First-principles data

low-density amorphous structure of InGaZnO4 at 5.53 grams per cubic centimetre, O atom (of a hydroxyl; neighbours Zn at 1.96 Å (which has 5 O), Ga at 2.10 Å (5 O), Zn at 2.40 Å (5 O); H at 0.973 Å; 0.97 Å from the defect) at interstitial H (charge +1; as a hydroxyl; nearest metals Zn at 2.4 Å, Ga at 2.7 Å, Zn at 2.8 Å, Ga at 2.8 Å and Zn at 2.9 Å), convolved with a 1 eV broadening function, energies calibrated on the observed peak of ZnO by r2SCAN with half a core hole (remark: such values missed their lab check; a learned potential made the glass) => onset of the O K-edge absorption (where the cross-section reaches 0.25 Mb) 533.81 eV, centroid of the O K-edge absorption (over 528 to 548 eV) 540.09 eV, peak energy of the O K-edge absorption (1st of 2 peaks) 535.6 eV, peak energy of the O K-edge absorption (2nd of 2 peaks) 540.3 eV